1. Sb₂SeTe₂, freestanding sheet, +1.5% biaxial strain in its plane: PBE conduction-band effective mass 0.10 m₀
2. chalcopyrite ZnGeP₂ [I-42d]: WC (remark: doubtful) conduction-band effective mass 0.72 m₀
3. Zn₅Pb₂MgTe₈ [P3m1]: PBE conduction-band effective mass 0.65 m₀
4. Al2SeS, sheet: PBEsol conduction-band effective mass 0.52 m₀
5. SnNaP [P6₃mc], +3% biaxial strain in the (10-10) plane: RPBE conduction-band effective mass 0.28 m₀
6. In₂ZnO₄ [Pnma], +2.4% uniaxial strain along [100], other dimensions held: PBEsol conduction-band effective mass 0.21 m₀
7. orthorhombic tridymite (SiO₂) [C222₁], +2% biaxial strain in the (100) plane: PBE conduction-band effective mass 0.56 m₀; vs measured: SiO2 (amorphous): electron mass 0.5 m_e (film, tunnelling effective mass, thermally grown thin oxide, Fowler-Nordheim tunnelling)
8. Al₂Ga₄InYN₈ [Pm]: PBEsol conduction-band effective mass 0.19 m₀
9. Y₂La₄O₉ [C2/m]: PBEsol conduction-band effective mass 1.22 m₀
10. SiGe [I-4m2]: GFN1-xTB (tight binding) (remark: doubtful) conduction-band effective mass 0.32 m₀
11. PtTiS₄ [P2/m]: r2SCAN (remark: doubtful) conduction-band effective mass 0.46 m₀
12. Zn₂Pb₃S₃Se₂ [Cm]: mBJ conduction-band effective mass 0.55 m₀
13. Sb₂Te₃ [Pnma], -2.4% uniaxial strain along [001]: optB88-vdW (remark: doubtful: the gap is so narrow that the bands may be inverted) conduction-band effective mass 0.09 m₀
14. ScBiSnTe₄ [R3m]: rev-vdW-DF2 conduction-band effective mass 0.94 m₀
15. Zn₃GeO₄ [R3m], +0.5% biaxial strain in the (0001) plane: rev-vdW-DF2 (remark: doubtful: the gap is so narrow that the bands may be inverted) conduction-band effective mass 0.16 m₀
16. ZrPbO₃ [I4/m], on the lattice of PbTiO3: mBJ conduction-band effective mass 0.41 m₀
17. Hf₂SrBaO₆ [Fm-3m]: PBE conduction-band effective mass 0.47 m₀
18. ReMo₂NbS₈, freestanding sheet, +1% biaxial strain in its plane: GFN1-xTB (tight binding) conduction-band effective mass 0.77 m₀
19. Sn₅S₉Se [P3m1]: PBE+D3(BJ) conduction-band effective mass 0.39 m₀
20. CdZn2S3 [P3m1], +1.6% biaxial strain in the (0001) plane, other dimensions held: PBE conduction-band effective mass 0.15 m₀
21. InRbS₂ [I4/mcm]: WC conduction-band effective mass 0.28 m₀
22. R-Nb₂O₅: PBEsol conduction-band effective mass 0.59 m₀; vs measured: Nb2O5 (α): electron mass 4 m_e (oxygen-deficient, n-type, Seebeck effect)
23. Si2GeO6 [C2], +2.25% biaxial strain in the (001) plane, other dimensions held: PBE conduction-band effective mass 0.54 m₀
24. AlInSc₃N₅ [I4mm], +3% biaxial strain in the (110) plane, other dimensions held: PBE conduction-band effective mass 0.27 m₀